Computed values

gaseous SbH(iPr)2⁻, doublet, anion of: hydridodiisopropylantimony
functional: ωB97X-D3(BJ)
remark: the ion is at best metastable
ZPVE: 5.183 eV

Mg and Mo co-doped wurtzite AlN (6.25% and 2.08% of cation sites, respectively), stress-free, single Al₄₄Mg₃MoN₄₈ special quasirandom structure, collective polarization reversal through the hexagonal-BN-like intermediate
functional: HSE06 on r2SCAN+rVV10 geometries
calculated energy gap (at the transition state): 1.43 eV

single-layer WSe₂ nanosheet, one impact of a neutral 35 eV Ar atom, perpendicular impact 0.1 Å from the topmost atom (Se), trajectory 0.10 Å from Se at the top and 1.81 Å from W at −1.7 Å relative to the top, substrate T = 0 K
functional: r2SCAN+rVV10 on r2SCAN geometries
remark: not checked against measurements; one trajectory, not a mean
E(relaxed slab) + E(departed species at rest) − E(initial slab) − E(free projectile): 5.59 eV

diamond-cubic Ge, substitutional ruthenium dopant (RuGe), at the measured lattice, charge -1, spin 1/2, about C3v symmetry, nucleus: Ge with 4 Ge at 2.45 Å, 6.23 Å from the atom with the most spin, mean of 3 alike
functional: DD-PBE0 on HSE06 geometries
remark: sensitive to the k-mesh; rough, as it's sensitive to the k-mesh; the isotropic part lacks core polarization
a_iso(⁷³Ge): -24.6 MHz
⁷³Ge anisotropic hf coupling A_aniso (A∥ = A_iso + 2A_aniso): -0.82 MHz

amorphous In-Ga-Zn oxide (In:Ga:Zn = 10:1:1), O atom (bonded to 3 In and 1 Zn; 3.89 Å from the defect) at an O vacancy holding one H (charge +1; as H on metal; the missing O was bonded to 4 In; nearest metals In at 2.0 Å, In at 2.5 Å, In at 2.6 Å, In at 3.4 Å and In at 4.2 Å)
functional: LAK on r2SCAN geometries
remark: such values missed their lab check; a learned potential made the glass
electric quadrupole coupling constant C_Q of the O-17 nucleus: -2.22 MHz

dissociation of adsorbed CH₃I into CH₃* and I* on Al-terminated ZrAl₃(110) (D0₂₃ structure)
functional: r2SCAN+rVV10//rev-vdW-DF2
remark: not checked against measurements
energy change of the surface reaction, each species adsorbed on its own: -1.98 eV

AlEt3 adsorbed on fluorinated anatase TiO2(101), with 5.2 terminal F and 5.2 bridging F per nm², coverage 0.86 per nm², reacted: split into AlC2H5 (on F) and C4H10 (unbound), 2 Al-C bonds opened and 1 C-C bond formed
functional: r2SCAN+rVV10
remark: not checked against measurements; electrons probably enter the slab's conduction band, so it's sensitive to the cell and method; counts from the monomer, though the vapour can be largely dimers; other products may be lower
reactive adsorption energy relative to the gas-phase molecule (negative = exothermic): -4.30 eV

aqueous oxidation of the Si-Si bond of SiH2(NH2)-SiH3 (a cluster model of silicon-rich nitride) by HO2⁻, reactants plus 3 explicit H2O, etchant conc. 1 M, multistep oxidative route
functional: r2SCAN-D4/SMD//B3LYP-D4
remark: this method missed its lab check
G(product complex) − G(separated reactants) at 25 °C: -525.2 kJ/mol

ScCp2Cl adsorbed on Al/Sc-terminated Al3Sc(111) precovered with 10.3 H per nm², 2.03 nm² cell
functional: RPBE//rev-vdW-DF2
remark: the same calculation in rev-vdW-DF2 missed its lab check on clean surfaces
surface binding energy of the adsorbate, Eb (negative if bound): 0.15 eV
adsorption energy penalty vs. the clean surface (positive = weaker binding): 0.32 eV

amorphous indium gallium zinc oxide with an atomic ratio of In:Ga:Zn = 1:4:1, Zn atom (neighbours O at 1.88, 1.89, 2.06 and 2.49 Å; nearest metal Ga at 2.92 Å; 2.95 Å from the defect) at interstitial H (charge +1; as a hydroxyl; nearest metals Ga at 2.3 Å, Ga at 2.6 Å, In at 2.7 Å, Zn at 3.0 Å and Ga at 3.2 Å)
functional: r2SCAN
remark: such values missed their lab check; a learned potential made the glass; the sign means little, as η is near 1
⁶⁷Zn quadrupolar coupling constant C_Q: 43.9 MHz
η (EFG): 0.94

cubic O₃Y₂, germanium–calcium complex (GeY–CaY), charge 0, on the Y site with 6 O at 2.25 to 2.33 Å, atom: O with 1 Ge at 1.80 Å, 2 Y at 2.48 Å and 1 Ca at 2.62 Å, 1.8 Å from the defect
functional: PBEsol ΔSCF on r2SCAN geometries
remark: such values missed their lab check
O 1s core-level shift relative to the perfect crystal: 0.76 eV

amorphous InGaO_x (In/Ga = 1/5), Ga atom (bonded to 4 O; 3.05 Å from the defect) at an O vacancy with one H 3.2 Å away (charge -1; as H on metal; the missing O was bonded to 3 Ga; the metals nearest to the vacant site are Ga at 1.6 Å, In at 1.8 Å, Ga at 2.1 Å, Ga at 3.1 Å and Ga at 3.4 Å)
functional: HSE06 on r2SCAN geometries
remark: such values missed their lab check; a learned potential made the glass; metals trap two of the electrons, and in HSE06 such forms are almost never as stable as charge +1
⁷¹Ga quadrupolar coupling constant C_Q: -24.9 MHz

α-cristobalite SiO₂(101) with a single-silanol surface concentration of 4.9 × 10¹⁴ cm⁻², reaction O-AlMeCl* + N2O → O-AlCl(OMe)* + N2 (oxidant's insertion; following O-H* + AlMe2Cl → O-AlMeCl* + CH4; the grafted Al is bonded to one O and one OH of the surface), simulation cell of area 1.63 nm²
functional: r2SCAN+rVV10
outward dipole moment change Δμ per cell after the reaction step, relative to the surface before it, excluding any gas-phase product: 0.12 e Å

gas-phase ligand-exchange reaction ReF₆ + AlI₃ → ReF₅I + AlFI₂
functional: ωB97X-D3(BJ)
transition-state entropy at 298 K and 1 bar (relative to the separated reactants, doublet path, step 1 of 2): -173.0 J/(mol K)
zero-point contribution to the transition-state enthalpy (relative to the separated reactants, doublet path, step 1 of 2): 5.8 kJ/mol

a-Al₂O₃ on a-In₃GaZn₂O₈, O atom (bonded to 1 Zn at 1.95 Å and 3 In at 2.17 to 2.24 Å; 2.7 Å from the defect's centre; 5.6 Å into the amorphous In3GaZn2O8 from the interface) at an O vacancy with added N (charge -1; 6.8 Å into the amorphous In3GaZn2O8 from the interface) in a stack
functional: HSE06 ΔSCF
remark: atoms' shifts narrowly missed their lab check; one small model of the interface; includes a wider rearrangement of the stack
O 1s core-level shift relative to the same atom in the defect-free structure: -0.45 eV

amorphous InZnO_x (In/Zn = 1/3), In atom (bonded to 5 O; 2.48 Å from the defect) at interstitial H (charge -1; as a hydroxyl; nearest metals In at 2.4 Å, In at 2.5 Å, Zn at 2.6 Å, Zn at 2.8 Å and In at 3.0 Å)
functional: r2SCAN
remark: such values missed their lab check, which had only other elements; a learned potential made the glass; it may ionize in a larger cell; metals trap two of the electrons, and in HSE06 such forms are almost never as stable as charge +1
indium-115 quadrupolar coupling C_Q: 150 MHz
η (EFG): 0.11

Ni at the Σ3 (112)[1-10] symmetric tilt grain boundary in fcc Rh, substituting for Rh 0.5 Å from the boundary plane, one solute atom per 0.71 nm²
functional: r2SCAN
remark: this method missed its lab check
solute segregation energy, referenced to a substitutional site in bulk Rh (negative values favour segregation): -0.02 eV

hydroxylated m-HfO₂(-111) surface (OH coverage: 2.3 nm⁻² terminal, 2.3 nm⁻² bridging), band of the symmetric Hf-O stretch of OH bonded to two Hf (mixed with the bend of OH bonded to two Hf; Hf-O stretch of OH bonded to two Hf; 2 modes per cell) at the reacting site after the step O-H* + HfBr4 → O-HfBr3* + HBr, simulation cell of 1.3 nm²
functional: rev-vdW-DF2
remark: the product may have lower forms
average length of the stretching bonds: 2.121 Å

amorphous InGaO_x (In/Ga = 1/1), In atom (bonded to 4 O; 3.78 Å from the defect) at an O vacancy holding two H (charge 0; as two H on metals; the missing O was bonded to 3 In and 1 Ga; nearest metals In at 1.9 Å, In at 2.1 Å, Ga at 2.4 Å, In at 2.5 Å and In at 3.9 Å)
functional: LAK on r2SCAN geometries
remark: such values missed their lab check, which had only other elements; a learned potential made the glass
indium-115 quadrupolar coupling C_Q: 381 MHz

w-Al₀.₈₆Sc₀.₁₄N(0001) capacitor (Al(111) electrodes, shorted, V = 0), tFE = 8 cation layers, ordered alloy (minority-cation zigzag chains), Al (fcc) strained to the FE, abrupt interfaces, single domain
functional: r2SCAN+rVV10
remark: not checked against measurements; an electrode reconstructed
out-of-plane electric field in the film (negative when opposite to the polarization): 1.5 MV/cm

bare InP(110), etch step *PH2 + *PH → *P + PH3(g) (PH3 forming from PH2 and a neighbouring PH; once the site has reacted with 3 HBr), 1.47 nm² cell
functional: r2SCAN+rVV10
remark: not checked against measurements; a higher saddle may lie on the way; the initial surface may have a lower form; the reference surface relaxed to a lower form; the saddle covers only a later part of the step
activation energy barrier: 0.90 eV

pristine (10-10) face of GaN, ordered monolayer of the phosphonic acid C6H7O3P (R-PO(OH)2 → RPO3H* + H*, R = phenyl, H* on a surface anion)
functional: optB88-vdW on rev-vdW-DF2 geometries
remark: this kind of calculation missed its lab check; at one density or more, protons moved, so the layer isn't quite the equation's product
grafting density giving the lowest per-molecule energy (of 2.43, 3.04 and 4.06): 3.04 molecules/nm²

polar Pca2₁ phase of ZrO₂ with 3.12 cat.% Y and Cl on 1.56% of anion sites, cell relaxed to zero stress, single Zr₃₁YO₆₃Cl SQS, lowest-energy polarization inversion path found with no imposed uniformity, 32 f.u.
functional: r2SCAN
remark: not checked against measurements
switching barrier Eb: 40.6 meV per formula unit

bare W(110), band of the symmetric Mo-C stretch of C bonded to Mo and O (one mode per cell) at the reacting site after the step Mo(CO)6 → Mo(CO)5* + CO*, 1.1 nm² cell
functional: rev-vdW-DF2
remark: the product may have lower forms
average length of the stretching bonds: 2.039 Å